Within r2SCAN, a Ga atom occupying a Pb lattice site (GaPb) (7-fold site) in Pb2MgCa2Sr in Pmn21 (Ga doping level: 25%) (remark: doubtful) is found to have a M_tot per cell of 0.392 Bohr magnetons and a largest single-site spin moment (m_max) of 0.064 Bohr magnetons.
A neutral Al vacancy (site 1 of 5) in InAl5P6 in P3m1 (48-atom cell) was studied in PBEsol (remark: doubtful: the moment doesn't fit the electron count, so bands are partly filled on this k-mesh), where its M_tot per cell equals 0.780 Bohr magnetons and its largest single-site spin moment (m_max) equals 0.092 Bohr magnetons.
Within r²SCAN+rVV10, Ga substituting for Ge (site 2 of 2) in SiGe5N8 in I-4 (20% Ga) is found to have a M_tot per cell of 1 Bohr magnetons and a largest single-site spin moment (m_max) of 0.125 Bohr magnetons.
A P atom occupying a Te lattice site (PTe) (site 3 of 6) in ZnHg6SeTe6 in R3m (P doping level: 16.7%) was studied in LDA (remark: doubtful), where its M_tot per cell equals 0.001 Bohr magnetons and its largest single-site spin moment (m_max) equals 0.000 Bohr magnetons.
A neutral missing Al atom (VAl) (site 1 of 4) in Al6ZnSiN8 in Pm (32-atom supercell) was studied in r2SCAN, where its M_tot per cell equals 3 Bohr magnetons and its largest single-site spin moment (m_max) equals 0.575 Bohr magnetons.
Within r2SCAN, a neutral missing Al atom (VAl) (next to 3 P and 1 Sb) in Al3PAsSb in P3m1 (24-atom supercell) (remark: doubtful: the moment doesn't fit the electron count, so bands are partly filled on this k-mesh) is found to have a M_tot per cell of 1.443 Bohr magnetons and a largest single-site spin moment (m_max) of 0.261 Bohr magnetons.
Within r²SCAN+D3(BJ), a C atom occupying a N lattice site (CN) (next to 6 Al) in ordered Al0.75Ga0.25N in Pm-3m (site fraction 1/16) (remark: doubtful) is found to have a M_tot per cell of 0.341 Bohr magnetons and a largest single-site spin moment (m_max) of 0.044 Bohr magnetons.
Within PBEsol, a S atom occupying a F lattice site (SF) in beta-lead difluoride (site fraction 1/16) is found to have a M_tot per cell of 1 Bohr magnetons and a largest single-site spin moment (m_max) of 0.414 Bohr magnetons.
Within PBE, Si substituting for Al in a sheet of AlBP2 (1 in 8) is found to have a M_tot per cell of 1 Bohr magnetons and a largest single-site spin moment (m_max) of 0.279 Bohr magnetons.
A neutral Cd vacancy (site 2 of 2) in MgCd2Zn3O6 in P3m1 (36-atom cell) was studied in SCAN (remark: doubtful: the moment doesn't fit the electron count, so bands are partly filled on this k-mesh), where its M_tot per cell equals 1.833 Bohr magnetons and its largest single-site spin moment (m_max) equals 0.436 Bohr magnetons.
Within r2SCAN, a neutral missing O atom (VO) (site 4 of 4) in WHfO5 in Pmma (28-atom supercell) (remark: doubtful) is found to have a M_tot per cell of 0.165 Bohr magnetons and a largest single-site spin moment (m_max) of 0.041 Bohr magnetons.
Within PBEsol+D3(BJ), a neutral missing In atom (VIn) in Ga2InP3 in P63mc (36-atom supercell) (remark: doubtful) is found to have a M_tot per cell of 0.125 Bohr magnetons and a largest single-site spin moment (m_max) of 0.041 Bohr magnetons.
A Si atom occupying an Al lattice site (SiAl) (site 2 of 2) in Al2GaN3 in P3m1 (site fraction 1/8) was studied in HSE06 (remark: doubtful), where its M_tot per cell equals 0.000 Bohr magnetons and its largest single-site spin moment (m_max) equals 0.000 Bohr magnetons.
Within r²SCAN+rVV10, a Ta atom occupying a Zr lattice site (TaZr) in Sn2ZrS6 in P-3m1 (site fraction 1/4) (remark: doubtful: the moment doesn't fit the electron count, so bands are partly filled on this k-mesh) is found to have a M_tot per cell of 0.778 Bohr magnetons and a largest single-site spin moment (m_max) of 0.281 Bohr magnetons.
Within HSE06, a S atom occupying a P lattice site (SP) in schreibersite (triiron phosphide) (S doping level: 25%) is found to have a M_tot per cell of 33.08 Bohr magnetons and a largest single-site spin moment (m_max) of 3.081 Bohr magnetons.
Within r2SCAN, a Si atom occupying a Sb lattice site (SiSb) (site 2 of 2) in a sheet of BiSb3O4Br4 (site fraction 1/6) (remark: doubtful) is found to have a M_tot per cell of 0.111 Bohr magnetons and a largest single-site spin moment (m_max) of 0.016 Bohr magnetons.